bare anatase TiO2(101), ordered monolayer of the carboxylic acid C12H24O3 (R-COOH → RCOO* + H*, R = 11-hydroxyundecyl, H* on a surface anion), 2.58 molecules per nm², 1 per cell / rev-vdW-DF2 / number of gauche defects in the tails 0 per cell / average number of bonds to the surface 2 per molecule / average O–Ti bond length (molecule–surface) 2.07 angstrom
amorphous Ga-Zn-O with Ga:Zn = 1:2, O atom (bonded to 3 Zn at 1.86 to 1.91 Å), defect-free, melt-quenched sample 6 / LAK on r²SCAN geometries (remark: such values missed their lab check; a learned potential made the glass) / ¹⁷O quadrupolar coupling constant C_Q 3.69 MHz